- Ta3B4 (space group Immm), Sr substituting for Ta (7-fold site), 1 in 15: PBEsol density of states within about 0.4 eV of the Fermi level 0.233 states/eV per atom